DFT results

compound & space group & system & functional & remark & result \\
\hline
MoP$_2$ & Cmc2$_1$ & - & r2SCAN & - & longest Mo–X distance (X = first-shell neighbor) 2.509 angstrom \\
L12 Fe$_3$Pt & - & uniaxial strain ε = +1.5% along [110] & v2-sregTM & doubtful: the cells may differ in a second way, such as a distortion that only some of them made, so their differences needn't come from the stated change & density of states within about 0.2 eV of the Fermi energy 0.834 states/eV per atom \\
Cr$_2$TaNbC$_4$ & P2/m & - & r2SCAN & - & density of states within about 0.2 eV of the Fermi energy 0.368 states/eV per atom; DOS spin polarization near E$_F$ 31.20 %; G$_H$ 197.9 GPa; aggregate Young's modulus Y (VRH) 475.0 GPa; largest local magnetic moment (spin contribution) 2.273 μB; VRH Poisson's ratio 0.200 \\
Yb$_2$FeH$_6$ & Fm$\bar{3}$m & - & PBEsol & - & median of the energy distribution of optical transitions 6.689 eV; VRH Poisson's ratio 0.206; aggregate compressional wave velocity V$_P$ 4.058 km/s; polycrystalline transverse sound velocity 2.470 km/s; Debye temperature derived from elastic moduli 395.4 K \\